Computed values

Formula  Symmetry  System  Theory  Volume [Å³/atom]
Cd5SSe3Te  R3m  -  HSEsol  28.4
SrRhGa  P4/nmm  (001) biaxial strain, ε = -1.5%  HISS  23.9
Cd2SiGePAs3  P1  -  PET-OMat-S (machine-learned potential)  24.7
LiZrRuAs  F4̄3m  -  DFT-HSE06  14.7
NbMoB₂  Amm2  -  DFT-PBEsol  10.7
SrMgPt₂Ga₄  Amm2  -  DFT-PBEsol  18.5
MnOs₂Al₃  Cmmm  -  DFT-PBEsol  13.4
SrCuNiP2  I-4m2  -  DFT-r2SCAN  15.8